compound  symmetry  system  functional  result  measured
NaLaHg2Ti4O12  Imm2  no spin  r²SCANh  calculated smallest direct gap 2.93 eV; volumetric mass density 6.93 g/cm^3  -
Ga2Al6P6S3  Cmc2_1, No. 36  -  r²SCANh  calculated smallest direct gap 3.23 eV; calculated electronic band gap Eg with SOC included 3.07 eV; volumetric mass density 2.70 g/cm^3; energy above the lowest-energy combination of other phases 30 meV atom⁻¹  -
Ba2ZnBi2  Ibam, No. 72  -  HSE06  calculated smallest direct gap 0.82 eV  -
PbCdSiS4  Fdd2, No. 43  -  HSE06  calculated smallest direct gap 3.41 eV  -
KGaAl2SnP4  R3m, No. 160  -  HSE06  calculated smallest direct gap 1.99 eV  -
ordered BeGe0.5Si0.5N2  P2_1, No. 4  -  HSE06  calculated smallest direct gap 6.09 eV; calculated electronic band gap Eg with SOC included 6.09 eV  -
SrWO4  P21/c  -  r²SCAN  calculated smallest direct gap 5.35 eV  -
magnesium dititanate  Cmc2_1, No. 36  -  HSE06  calculated smallest direct gap 4.51 eV  MgTi2O5 (Cmcm): band gap = 3.6 eV (298 K)